First-principles data

1. rhombohedral Ti$_2$In$_2$N [R$\bar{3}$m], (11$\bar{2}$0) surface plane, 10.9-Å-thick slab: AM05 work function Φ 3.35 eV
2. orthorhombic ZrPdSn [Pnma], (001) surface plane, 11.8-Å-thick slab: vdW-DF2 mean density of states in a window of roughly ±0.2 eV centred on E$_F$ 0.798 states/eV per atom
3. MoSi2-type Ti2Pd [I4/mmm], Pt substituting for Pd, 11.1% Pt: r2SCAN+D3(BJ)-ATM mean density of states in a window of roughly ±0.4 eV centred on E$_F$ 0.673 states/eV per atom
4. rhombohedral LaAu$_4$AgGa$_2$ [R$\bar{3}$m], (11$\bar{2}$0) surface plane, 8.9-Å-thick slab: hybrid DFT (HSE06) calculated electronic band gap 0.00 eV
5. monoclinic Ti$_6$CoCu$_5$ [C2/m], (001) surface plane, 12.6-Å-thick slab: DFT (LDA) (remark: doubtful) work function Φ 3.76 eV
6. Mn2Ag2AlS6 [C2/m]: MACE-MPA-0 (machine-learned potential) ΔH$_f$ -0.57 eV per atom
7. orthorhombic TiNiP [Pnma]: HISS mean density of states in a window of roughly ±0.4 eV centred on E$_F$ 0.397 states/eV per atom
8. orthorhombic Mn$_3$Co$_4$Ni$_5$ [Amm2], neutral Mn antisite on the Co site (next to 2 Co, 4 Mn and 6 Ni), 24-atom cell, chemical potentials of the pure elements: DFT (PBEsol) (remark: doubtful) E$_f$ -0.43 eV
9. orthorhombic Co$_2$CuAl$_2$ [Fmmm]: DFT (PBEsol) mean density of states in a window of roughly ±0.4 eV centred on E$_F$ 0.743 states/eV per atom, spin polarisation in the vicinity of the Fermi level -51.29 %, largest on-site spin moment 1.186 μB
10. Sr2LaCoMnO7 [I4mm]: PBEsol+DMFT largest local d moment surviving at long times in the paramagnet 2.932 μB, largest equal-time local magnetic moment of any d shell 3.128 μB
11. Si2Te2I [P-1], sheet, 2 layers: HSE06+D3 average nearest-neighbor distance ⟨d$_{NN}$⟩ 2.434 Å, thickness between the outermost atoms 13.17 Å, average interlayer spacing 7.839 Å
12. monoclinic Sc$_2$TaNbO$_8$ [P2]: DFT (LDA) calculated max. energy gap near E$_F$ 3.556 eV, calculated occupied-unoccupied gap 3.556 eV
13. tetragonal B$_5$N$_2$P$_2$As [I$\bar{4}$m2], Si at the B position (next to 2 N), 1 in every 25 substituted: rev-vdW-DF2 (remark: doubtful: it includes the strain energy of another functional's geometry) substitution energy E$_{sub}$ 1.52 eV
14. tetragonal RuPd$_2$NiGe$_2$ [P4$_2$/nmc], (100) surface plane, 3.7-Å-thick slab: PET-OMat-S (machine-learned potential) surface energy per unit area 1.40 J/m²
15. IrRhNi2Al4 [P4/mmm], Co substituting for Ni, 1 in 8: DFT (r2SCAN) substitution energy E$_{sub}$ 0.33 eV
16. trigonal MnNi$_3$Ga$_2$ [P$\bar{3}$m1], (10$\bar{1}$0) surface plane, 3.5-Å-thick slab: PBEsol+SOC work function Φ 4.56 eV